DFT results

Formula	Symmetry	Functional	Shear modulus [GPa]	Young's modulus [GPa]	Poisson ratio	Density [g/cm³]	Hydrostatic bulk modulus [GPa]	Universal anisotropy index	measured
ZrFeNiAl	F-43m	r²SCAN	74.8	191	0.28	6.79	143	0.02	-
ZrGeAs	P4/nmm	r²SCAN	69.0	173	0.25	6.98	117	0.75	-
BaMg5Pd2	Immm	r²SCAN	19.0	49.4	0.30	4.10	41.2	0.30	-
ScCo2Sn	Fm-3m	r²SCAN	87.3	213	0.22	7.78	127	0.13	-
scheelite-type LaAsO4	-	r²SCAN	51.8	138	0.33	5.77	137	0.68	-
NaAc(CO3)2	Pmc21	r²SCAN	31.2	81.4	0.31	4.82	69.4	0.65	-
VFeRuPt	Pmmm	r²SCAN	106	273	0.28	12.2	210	1.2	-
Y2MnCo	R3m	r²SCAN+rVV10	20.8	55.4	0.33	5.21	53.4	0.87	-
Au2Sn3	P63/mmc	r²SCAN	16.4	46.1	0.40	10.2	78.7	0.18	-
C10H11NO2	P-1	r²SCAN+rVV10	7.6	19.6	0.29	1.44	14.3	3.7	-
SrCaHf2O6	Pmc21	r²SCAN	97.9	246	0.25	7.31	167	0.05	-
Pt4Cu3Ga2	C2/m	r²SCAN	50.8	141	0.38	14.9	201	4.7	-
RhPdPt6	P4/mmm	r²SCAN	82.3	222	0.35	19	248	0.63	-
CaAsP	Pm	r²SCAN	35.8	88.4	0.23	3.71	53.5	0.44	-
Sc2Ni3Ga	P63/mmc	r²SCAN	67.5	175	0.29	6.57	142	0.68	-
V2Cr4Al3C3	C2/c	r²SCAN	131	308	0.17	5.15	157	0.02	-
C14H12CdO8S	P2/c	r²SCAN+rVV10	6.3	16.9	0.35	2.08	17.7	2.2	-
Y2Au3Al4Si2	Cmmm	r²SCAN	50.8	132	0.30	7.41	112	0.23	-
BaLa2WO7	P21/c	r²SCAN	53.5	137	0.28	7.30	102	0.30	-
Sr3Ni4Ge4	I-43m	r²SCAN	50.1	125	0.25	6.23	83.5	0.02	-
Rb2Zn3O4	C2/c	r²SCAN	31.0	80.1	0.29	5.15	63.4	0.30	-
ZrTiSi2	P21/m	r²SCAN	98.2	242	0.23	4.98	149	0.37	-
Tb2Ni2Zn	Immm	r²SCAN	33.4	89.5	0.34	9.16	94.1	0.47	-
LiTaO3	R3m	r²SCAN	55.2	150	0.35	6.38	170	0.86	LiTaO3 (R3c): Young's modulus 200 GPa (approximate value), bulk modulus 124.6 GPa (single crystal, 298 K, constant E, Reuss value from measured single-crystal elastic constants); LiTaO3 (trigonal, R3c): shear modulus 92.02 GPa (298 K, Hill average of measured adiabatic single-crystal elastic constants), Poisson's ratio 0.207 (298 K, Hill average of single-crystal elastic constants), density 7.454 g/cm³ (298 K, X-ray density)